| crystal | case | method | remark | result |
|---|---|---|---|---|
| a-InZnO (In:Zn = 5:1) | In atom (bonded to 5 O at 2.08 to 2.20 Å), melt-quench model no. 6, without defects | r²SCAN | such values missed their lab check, which had only other elements; a learned potential made the glass | C_Q(¹¹⁵In) 222 MHz; quadrupole asymmetry parameter η 0.78 |
| a-InZnO (In:Zn = 2:1) | In atom (bonded to 6 O at 2.05 to 2.38 Å), melt-quench model no. 3, without defects | r²SCAN | such values missed their lab check, which had only other elements; a learned potential made the glass | C_Q(¹¹⁵In) 200 MHz; quadrupole asymmetry parameter η 0.69 |
| amorphous indium gallium zinc oxide with an atomic ratio of In:Ga:Zn = 2:1:3 | In atom (bonded to 6 O; 3.90 Å from the defect) at an O vacancy (charge +2; the missing O was bonded to 1 In and 3 Zn; nearest metals Zn at 1.9 Å, Zn at 2.1 Å, In at 2.5 Å, Zn at 2.6 Å and Zn at 3.1 Å) | LAK on r²SCAN geometries | such values missed their lab check, which had only other elements; a learned potential made the glass | C_Q(¹¹⁵In) -180 MHz |
| amorphous indium gallium zinc oxide with an atomic ratio of In:Ga:Zn = 2:1:2 | In atom (bonded to 5 O; 2.72 Å from the defect) at interstitial H (charge -1; as a hydroxyl; nearest metals In at 2.6 Å, In at 2.7 Å, Ga at 2.7 Å, In at 2.8 Å and In at 3.0 Å) | HSE06 on r²SCAN geometries | such values missed their lab check, which had only other elements; a learned potential made the glass; it may ionize in a larger cell; metals trap two of the electrons, and in HSE06 such forms are almost never as stable as charge +1; includes a lasting rearrangement of the glass | C_Q(¹¹⁵In) 284 MHz |
| a-InZnO (In:Zn = 1:2) | In atom (bonded to 4 O; to 5 O without the defect; 2.54 Å from the defect) at an O vacancy (charge +2; the missing O was bonded to 2 In and 2 Zn; nearest metals Zn at 2.2 Å, In at 2.5 Å, In at 2.6 Å, Zn at 2.7 Å and Zn at 3.1 Å) | LAK on r²SCAN geometries | such values missed their lab check, which had only other elements; a learned potential made the glass | C_Q(¹¹⁵In) 250 MHz |
| amorphous indium gallium zinc oxide with an atomic ratio of In:Ga:Zn = 1:1:2 | In atom (bonded to 6 O; 3.54 Å from the defect) at interstitial H (charge -1; as H on metal; nearest metals Zn at 1.6 Å, Zn at 1.9 Å, Ga at 2.5 Å, Zn at 2.6 Å and Ga at 3.0 Å) | r²SCAN | such values missed their lab check, which had only other elements; a learned potential made the glass; usually not the lowest form at this charge | C_Q(¹¹⁵In) -155 MHz; quadrupole asymmetry parameter η 0.62 |
| a-InGaO (In:Ga = 3:1) | In atom (bonded to 6 O; 2.98 Å from the defect) at interstitial H (charge -1; as H on metal; nearest metals Ga at 1.6 Å, In at 2.3 Å, In at 3.0 Å, Ga at 3.4 Å and In at 3.5 Å) | LAK on r²SCAN geometries | such values missed their lab check, which had only other elements; a learned potential made the glass; usually not the lowest form at this charge; includes a lasting rearrangement of the glass | C_Q(¹¹⁵In) -193 MHz |
| amorphous indium gallium zinc oxide with an atomic ratio of In:Ga:Zn = 10:1:1 | In atom (bonded to 6 O at 2.13 to 2.30 Å), melt-quench model no. 7, without defects | r²SCAN | such values missed their lab check, which had only other elements; a learned potential made the glass | C_Q(¹¹⁵In) 211 MHz; quadrupole asymmetry parameter η 0.76 |
| a-InZnO (In:Zn = 1:1) | In atom (bonded to 5 O; 3.39 Å from the defect) at interstitial H (charge -1; as H on metal; nearest metals In at 1.9 Å, Zn at 2.0 Å, In at 2.2 Å, In at 3.0 Å and In at 3.4 Å) | LAK on r²SCAN geometries | such values missed their lab check, which had only other elements; a learned potential made the glass; usually not the lowest form at this charge; includes a lasting rearrangement of the glass | C_Q(¹¹⁵In) -157 MHz |
| amorphous indium gallium zinc oxide with an atomic ratio of In:Ga:Zn = 5:1:6 | In atom (bonded to 4 O; to 5 O without the defect; 2.32 Å from the defect) at an O vacancy with one H 2.7 Å away (charge -1; as H on metal; the missing O was bonded to 1 In, 1 Ga and 1 Zn; the metals nearest to the vacant site are Ga at 1.6 Å, Zn at 1.7 Å, In at 2.3 Å, Zn at 3.2 Å and Zn at 3.7 Å) | HSE06 on r²SCAN geometries | such values missed their lab check, which had only other elements; a learned potential made the glass; it may ionize in a larger cell; metals trap two of the electrons, and in HSE06 such forms are almost never as stable as charge +1 | C_Q(¹¹⁵In) -321 MHz |
| a-InGaO (In:Ga = 1:2) | In atom (bonded to 5 O and 1 H; to 6 O without the defect; 1.98 Å from the defect) at an O vacancy holding two H (charge +2; as one H on metal and a hydroxyl; the missing O was bonded to 1 In and 2 Ga; nearest metals Ga at 1.9 Å, In at 2.2 Å, Ga at 2.5 Å, Ga at 2.8 Å and Ga at 3.6 Å) | r²SCAN | such values missed their lab check, which had only other elements; a learned potential made the glass | C_Q(¹¹⁵In) -126 MHz; quadrupole asymmetry parameter η 0.49 |
| amorphous form of In2O3 | In atom (bonded to 5 O; 2.66 Å from the defect) at interstitial H (charge +1; as a hydroxyl; nearest metals In at 2.5 Å, In at 2.6 Å, In at 2.7 Å, In at 2.8 Å and In at 2.9 Å) | HSE06 on r²SCAN geometries | such values missed their lab check, which had only other elements; a learned potential made the glass; the sign means little, as η is near 1 | C_Q(¹¹⁵In) -193 MHz |
| amorphous indium gallium zinc oxide with an atomic ratio of In:Ga:Zn = 1:4:1 | In atom (bonded to 6 O; 3.59 Å from the defect) at interstitial H (charge -1; as a hydroxyl; nearest metals Ga at 2.5 Å, In at 2.7 Å, In at 2.8 Å, In at 3.2 Å and Ga at 3.2 Å) | r²SCAN | such values missed their lab check, which had only other elements; a learned potential made the glass; metals trap two of the electrons, and in HSE06 such forms are almost never as stable as charge +1 | C_Q(¹¹⁵In) -181 MHz; quadrupole asymmetry parameter η 0.62 |
| amorphous In-Ga oxide (In:Ga = 1:1) | In atom (neighbours O at 2.02, 2.08, 2.23 and 2.24 Å; H at 1.79 Å; nearest metal Ga at 2.89 Å; 1.79 Å from the defect) at an O vacancy holding two H (charge +2; as one H on metal and a hydroxyl; the missing O was bonded to 3 In and 1 Ga; nearest metals In at 2.0 Å, In at 2.2 Å, Ga at 2.4 Å, In at 2.8 Å and In at 3.8 Å) | HSE06 on r²SCAN geometries | such values missed their lab check, which had only other elements; a learned potential made the glass | C_Q(¹¹⁵In) 237 MHz; quadrupole asymmetry parameter η 0.58 |
| amorphous indium gallium zinc oxide with an atomic ratio of In:Ga:Zn = 4:1:1 | In atom (bonded to 4 O; to 5 O without the defect; 2.69 Å from the defect) at an O vacancy (charge +2; the missing O was bonded to 4 In; nearest metals In at 2.2 Å, In at 2.4 Å, In at 2.5 Å, In at 2.7 Å and In at 3.6 Å) | r²SCAN | such values missed their lab check, which had only other elements; a learned potential made the glass | C_Q(¹¹⁵In) 328 MHz; quadrupole asymmetry parameter η 0.64 |
| amorphous In-Ga oxide (In:Ga = 1:5) | In atom (bonded to 6 O; 2.92 Å from the defect) at interstitial H (charge +1; as a hydroxyl; nearest metals Ga at 2.5 Å, Ga at 2.6 Å, In at 2.8 Å, Ga at 2.8 Å and In at 2.9 Å) | r²SCAN | such values missed their lab check, which had only other elements; a learned potential made the glass | C_Q(¹¹⁵In) -262 MHz; quadrupole asymmetry parameter η 0.66 |